Simulation summary

| Crystal | Symmetry | System | Functional | Longest Mn bond length in the first coordination shell [Å] | Strain perpendicular to the (100) plane [%] |
|---|---|---|---|---|---|
| Ni₂FeMn | Cmmm, no. 65 | +1.2% (100) biaxial strain | PBEsol | 2.507 | -0.654 |